Simulation summary

SCC-DFTB+LJ (tight binding) predicts that a (110)-oriented surface of diamond (C) (H-terminated 8.8 Å slab) has a computed bandgap of 7.3 eV. Experimentally, bulk C (diamond, Fd-3m) has a band gap of 5.5 eV (298 K).

DFT-PBEsol predicts that a neutral As_{P} center (site 3 of 3) in Al6P5As in P-4m2 (48 atoms per supercell) has a mean outward displacement of first-shell atoms from the defect site of 0.059 Å and a maximum change in position of a host atom of 0.060 Å.